First-principles data

We ran RPBE//rev-vdW-DF2 on the dissociation of adsorbed CH2N into adsorbed CH2 and N on Si/Ti-terminated C54 TiSi2(131) (a < b < c setting) (remark: not checked against measurements) and found that its Δ_rE for separately adsorbed species is -0.50 eV.
We ran r²SCAN+rVV10 on the etch step HBr(g) → Br (on 2 Ru) + H (on 3 Ru) (HBr breaking its H-Br bond) on bare Ru(10-10) (0.92 nm² cell) (remark: not checked against measurements; its electronic state is in doubt; r2SCAN+rVV10's magnetism here may be an artefact) and found that its energy of reaction, separated reactants to product is -2.76 eV.
When the dissociation of adsorbed HCl into adsorbed Cl and H on Co/Si-terminated CoSi2(110) is calculated with r²SCAN+rVV10//rev-vdW-DF2 (remark: not checked against measurements), the Δ_rE for separately adsorbed species is -1.31 eV.
We ran r²SCAN+rVV10 on the reaction Ru(EtCp)2 → C14H17Ru* + H* (by C-H scission; Ru(EtCp)2 = bis(ethylcyclopentadienyl)ruthenium) at a full inhibitor layer of 3-hexyne (bound by hexyne → C6H9* + ½ H2; 3.3 per nm²) on clean molybdenum (110) surface (slab cell with a surface area of 1.54 nm²) (remark: not checked against measurements; the inhibitors move aside, over an unknown barrier) and found that its adsorbed-product state energy with respect to the isolated reactants is 0.15 eV.
When the reaction AlH(dmap)* → AlH* + dmap* on Al-terminated θ-CuAl2(001) (dmap: 1-dimethylamino-2-propoxide) is calculated with optB88-vdW//rev-vdW-DF2 (remark: this method puts whole depositions too far uphill), the Δ_rE for separately adsorbed species is 0.12 eV.
When the etch step (*Si)SiF3 → *SiF + SiF2(g) (SiF2 leaving; once the site has reacted with 2 F2) on (2×1)-reconstructed Si(100) carrying one F on every dimer atom (A = 1.18 nm² per surface cell) is calculated with RPBE//r²SCAN+rVV10 (remark: r2SCAN+rVV10 missed its lab check on desorption), the reaction energy to the separated products is 1.24 eV and the E_des of the gaseous product is -0.36 eV.
When the reaction Al(CH3)2BrCl* + TiBr3* → Ti(CH3)Br3* + Al(CH3)BrCl* on Al-terminated γ-TiAl(110) is calculated with RPBE//rev-vdW-DF2 (remark: this method puts whole depositions too far uphill; may include the slab's own magnetism), the Δ_rE for separately adsorbed species is -0.15 eV.
We ran rev-vdW-DF2 on CHCHO* → CHCO* + H* on Rh(211) (remark: not checked against measurements) and found that its Δ_rE for separately adsorbed species is -0.62 eV.
We ran RPBE//rev-vdW-DF2 on the reaction Ru(acac)3* → Ru(CH3C(O)CC(CH3)O)(acac)2* + H* on Ru/Si-terminated CsCl-type RuSi(110) (acac: acetylacetonate) (remark: this method puts whole depositions too far uphill) and found that its Δ_rE for separately adsorbed species is -0.96 eV.
We ran HSE06-D3(BJ)//r²SCAN+rVV10 on the reaction [C4H9O3P]H* + HfCl4 → [C4H9O3P]HfCl3* + HCl at a full inhibitor layer of butylphosphonic acid (bound by BuPO3H2 + OH* → PC4H10O3* + H2O; 3.4 per nm²) on amorphous SiO2 surface bearing 4.1 OH groups per nm² (slab cell with a surface area of 1.45 nm²) (remark: not checked against measurements; a chelated product may be lower; one patch of a glass that a learned potential made; the slab has a lower form) and found that its adsorbed-product state energy with respect to the isolated reactants is -1.19 eV.
We ran rev-vdW-DF2 on the elementary step Ir(CH2CHCH2)2* + O* → Ir(CH2CHCH2)(CH2CHCH)* + OH* on Ir(111) (remark: this method puts whole depositions too far uphill) and found that its Δ_rE for separately adsorbed species is -0.08 eV.
We ran RPBE//rev-vdW-DF2 on dissociation of adsorbed CH3CHC into CH2CHC* and H* on Al-terminated Al3Ta(110) (remark: not checked against measurements) and found that its Δ_rE for separately adsorbed species is 0.81 eV.
When the elementary step CH2CH* + O* → CH2C* + OH* on Co(0001) is calculated with r²SCAN+rVV10//rev-vdW-DF2 (remark: not checked against measurements), the Δ_rE for separately adsorbed species is -0.08 eV.
We ran rev-vdW-DF2//r²SCAN+rVV10 on the reaction O-H* + Ru(cymene)(chd) → O-Ru(cymene)(chd·H)* (Ru(cymene)(chd) = (1,3-cyclohexadiene)(p-cymene)ruthenium) on amorphous HfO2 with 6.7 OH per nm² (1.19 nm² cell) (remark: not checked against measurements; one patch of a glass that a learned potential made) and found that its adsorbed-product state energy with respect to the isolated reactants is -0.76 eV.
We ran optB88-vdW//rev-vdW-DF2 on SiCl2I2* ⟶ SiCl2I* + I* at the Ni-terminated (100) facet of δ-phase Ni2Si (lattice constants b < a < c) (remark: not checked against measurements; a bond is so stretched that an adsorbate may be little more than its pieces) and found that its Δ_rE for separately adsorbed species is -1.84 eV.
When the reaction Ni(tmeda)* → Ni* + tmeda* on Si-terminated NiSi2(111) (tmeda: tetramethylethylenediamine) is calculated with RPBE//rev-vdW-DF2 (remark: this method puts whole depositions too far uphill), the Δ_rE for separately adsorbed species is 0.23 eV.
We ran RPBE//rev-vdW-DF2 on H2* + I* → HI* + H* on the silicon-terminated (110) surface of Mo3Si (remark: not checked against measurements) and found that its Δ_rE for separately adsorbed species is 1.19 eV.
We ran rev-vdW-DF2 on r²SCAN+rVV10 geometries on the reaction Si-H + CH3OH → Si-OCH3 + H2 of one molecule with one Si-H bond in hydrogenated amorphous silicon carbonitride (SiCN:H) with 39% H (modelled as Si36N22C28H54) (at one 1.49 Å bond picked for a low transition state, with the attacked Si bonded to 1 H, 2 N and 1 C, and the leaving H to 1 Si) (remark: the same calculation in r2SCAN+rVV10 missed its lab check on reaction energies; the glass is a bond-switching model) and found that its reaction energy (relative to the gas-phase molecule and pristine glass, by-product in the gas phase, negative if exothermic) is -1.06 eV.
When the reaction AlH2(acac)* → AlH(acac)* + H* on Cu(111) (acac: acetylacetonate) is calculated with r²SCAN+rVV10//rev-vdW-DF2 (remark: this method puts whole depositions too far uphill), the Δ_rE for separately adsorbed species is -0.28 eV.
When the reaction O-H* + SiMe3(NEt2) → O-SiMe3* + HNEt2 (SiMe3(NEt2) = (diethylamino)trimethylsilane) on amorphous Al2O3 surface bearing 7.2 OH groups per nm² (slab cell with a surface area of 1.11 nm²) is calculated with HSE06-D3(BJ)//r²SCAN+rVV10 (remark: not checked against measurements; one patch of a glass that a learned potential made; the slab has a lower form), the adsorbed-product state energy with respect to the isolated reactants is -1.57 eV, the overall reaction energy, separated reactants to separated products is -1.16 eV and the by-product desorption energy is 0.41 eV.
When the reaction Hf(NMe2)4 → C8H23HfN4* + H* (by C-H scission, with the H going to the surface's N; Hf(NMe2)4 = tetrakis(dimethylamido)hafnium) on pristine (100) surface of TiN (slab cell with a surface area of 1.16 nm²) is calculated with optB88-vdW//r²SCAN+rVV10 (remark: not checked against measurements), the adsorbed-product state energy with respect to the isolated reactants is -1.60 eV.
We ran rev-vdW-DF2 on the decomposition of adsorbed HF to adsorbed atomic F and H on silicon-terminated IrSi(011) (b < a < c axis convention) (remark: not checked against measurements) and found that its Δ_rE for separately adsorbed species is -1.66 eV.
When the reaction aniline → NHPh* + H* (by N-H scission) on wz-CoO(0001) with 5.7 bridging OH nm⁻², as a model of the native oxide on cobalt (slab cell with a surface area of 1.40 nm²) is calculated with optB88-vdW//r²SCAN+rVV10 (remark: not checked against measurements; this method nearly closes the oxide's gap), the adsorbed-product state energy with respect to the isolated reactants is -1.05 eV.
We ran RPBE//rev-vdW-DF2 on the reaction AlH3F* → AlH3* + F* on W(110) (remark: this method puts whole depositions too far uphill) and found that its Δ_rE for separately adsorbed species is 1.09 eV.
We ran rev-vdW-DF2 on the reaction Mo(cyclo[CCHCHCHCH])(Cp)* → Mo(Cp)* + cyclo[CCHCHCHCH]* on Si-terminated tetragonal MoSi2(112) (remark: this method puts whole depositions too far uphill) and found that its Δ_rE for separately adsorbed species is -1.00 eV.
When the reaction SiMe3(NHSiMe3) → hmds* + H* (by N-H scission, opening one of the surface's Si-N bonds; SiMe3(NHSiMe3) = hexamethyldisilazane) on amorphous Si3N4 surface with 4.3 NH2 nm⁻² and 4.3 NH nm⁻² (slab cell with a surface area of 1.16 nm²) is calculated with HSE06-D3(BJ)//r²SCAN+rVV10 (remark: not checked against measurements; its edge-sharing tetrahedra may be unusually reactive; one patch of a glass that a learned potential made; the slab has a lower form), the annealed-surface reaction energy, separated reactants to adsorbed products is -0.22 eV.